[r2SCAN] InAl2N3 (Cmc21): elastic shear modulus = 104 GPa, Young's modulus of elasticity = 262 GPa, Poisson's ratio = 0.27, density ρ = 4.92 g/cm^3, modulus of hydrostatic compression = 186 GPa, Ranganathan–Ostoja-Starzewski anisotropy index = 0.04
[r2SCAN] Ca5Au4In intermetallic (P4/mmm): elastic shear modulus = 23.1 GPa, Young's modulus of elasticity = 60.2 GPa, Poisson's ratio = 0.30, density ρ = 7.50 g/cm^3, modulus of hydrostatic compression = 51.3 GPa, Ranganathan–Ostoja-Starzewski anisotropy index = 0.27
[r2SCAN] TaPd6Cu intermetallic (P4/mmm): elastic shear modulus = 69.9 GPa, Young's modulus of elasticity = 188 GPa, Poisson's ratio = 0.34, density ρ = 12.5 g/cm^3, modulus of hydrostatic compression = 197 GPa, Ranganathan–Ostoja-Starzewski anisotropy index = 1.5
[r2SCAN] TiCr2Co9 intermetallic (R3m): elastic shear modulus = 96.2 GPa, Young's modulus of elasticity = 243 GPa, Poisson's ratio = 0.26, density ρ = 8.44 g/cm^3, modulus of hydrostatic compression = 170 GPa, Ranganathan–Ostoja-Starzewski anisotropy index = 0.36
[r2SCAN] Mg3Pd4Au intermetallic (Pmmm): elastic shear modulus = 48.4 GPa, Young's modulus of elasticity = 128 GPa, Poisson's ratio = 0.32, density ρ = 9.15 g/cm^3, modulus of hydrostatic compression = 122 GPa, Ranganathan–Ostoja-Starzewski anisotropy index = 1.4
[r2SCAN] BeO (P42/mnm): elastic shear modulus = 140 GPa, Young's modulus of elasticity = 344 GPa, Poisson's ratio = 0.23, density ρ = 2.92 g/cm^3, modulus of hydrostatic compression = 211 GPa, Ranganathan–Ostoja-Starzewski anisotropy index = 0.14; vs experimental value: density = 2.69 g/cm³ (rutile, high-temperature form, above about 2050 C); BeO (P63mc): Young's modulus = 400 GPa (ceramic, hot pressed), Poisson's ratio = 0.26 (ceramic, 99.5% BeO), bulk modulus = 220.1 GPa (298 K, isothermal); BeO (bromellite, P63mc): shear modulus = 161.8 GPa (ultrasonic)
[r2SCAN+rVV10] barium gold phosphide (Ba2AuP2) (C2/m): elastic shear modulus = 30.9 GPa, Young's modulus of elasticity = 78.5 GPa, Poisson's ratio = 0.27, density ρ = 6.49 g/cm^3, modulus of hydrostatic compression = 56.3 GPa, Ranganathan–Ostoja-Starzewski anisotropy index = 0.32
[r2SCAN] Ag4SF4 (C2/m): elastic shear modulus = 9.9 GPa, Young's modulus of elasticity = 28.2 GPa, Poisson's ratio = 0.42, density ρ = 6.21 g/cm^3, modulus of hydrostatic compression = 61.5 GPa, Ranganathan–Ostoja-Starzewski anisotropy index = 4.1
[r2SCAN] FeIr2 intermetallic (Cm): elastic shear modulus = 145 GPa, Young's modulus of elasticity = 373 GPa, Poisson's ratio = 0.29, density ρ = 17.9 g/cm^3, modulus of hydrostatic compression = 289 GPa, Ranganathan–Ostoja-Starzewski anisotropy index = 0.30
[r2SCAN+rVV10] C4H12N4O6 (C2/c): elastic shear modulus = 6.5 GPa, Young's modulus of elasticity = 17.4 GPa, Poisson's ratio = 0.34, density ρ = 1.64 g/cm^3, modulus of hydrostatic compression = 15.6 GPa, Ranganathan–Ostoja-Starzewski anisotropy index = 2.0
[r2SCAN] NbCu2Zn intermetallic (P4/mmm): elastic shear modulus = 50.4 GPa, Young's modulus of elasticity = 136 GPa, Poisson's ratio = 0.35, density ρ = 8.70 g/cm^3, modulus of hydrostatic compression = 152 GPa, Ranganathan–Ostoja-Starzewski anisotropy index = 2.5
[r2SCAN] MgZrZn2 intermetallic (P4/mmm): elastic shear modulus = 54.7 GPa, Young's modulus of elasticity = 136 GPa, Poisson's ratio = 0.24, density ρ = 5.74 g/cm^3, modulus of hydrostatic compression = 88.4 GPa, Ranganathan–Ostoja-Starzewski anisotropy index = 1.5
[r2SCAN] PdZnTeO6 (P-31c): elastic shear modulus = 63.2 GPa, Young's modulus of elasticity = 166 GPa, Poisson's ratio = 0.31, density ρ = 6.54 g/cm^3, modulus of hydrostatic compression = 138 GPa, Ranganathan–Ostoja-Starzewski anisotropy index = 1.3
[r2SCAN] BaCuIn6 (P4/mmm): elastic shear modulus = 25.2 GPa, Young's modulus of elasticity = 64.3 GPa, Poisson's ratio = 0.28, density ρ = 6.98 g/cm^3, modulus of hydrostatic compression = 47.8 GPa, Ranganathan–Ostoja-Starzewski anisotropy index = 0.12
[r2SCAN] Tb2MnGa6 intermetallic (Fm-3m): elastic shear modulus = 45.6 GPa, Young's modulus of elasticity = 116 GPa, Poisson's ratio = 0.27, density ρ = 7.92 g/cm^3, modulus of hydrostatic compression = 84.2 GPa, Ranganathan–Ostoja-Starzewski anisotropy index = 0.94
[r2SCAN+U] cobalt platinum oxide (Co2Pt2O7) (Fd-3m): elastic shear modulus = 90.0 GPa, Young's modulus of elasticity = 230 GPa, Poisson's ratio = 0.28, density ρ = 9.00 g/cm^3, modulus of hydrostatic compression = 172 GPa, Ranganathan–Ostoja-Starzewski anisotropy index = 0.27